DFT results

DFT-r2SCAN predicts that Sn4Ni5Ba2 (No. 12) has a unscreened plasma energy of free electrons of 3.10 eV, a least unscreened plasma energy over polarisations of 2.11 eV, a lowest plasmon of 11.79 eV, a plasmonic quality −ε1/ε2 at 633 nm of 0.11, a sunlight absorbed by an opaque piece of 48 % and a daylight through a 10 nm film of 41 %.